Computed values

crystal & system & theory & remark & shortest bond from adsorbate Br to surface Ru [Å] \\
\hline
clean RuAl(110) with adsorbed HBr & molecular adsorbate, areal density 1.00 nm⁻² & RPBE & at best metastable, as a reacted form is lower in r2SCAN+rVV10 & 2.74 \\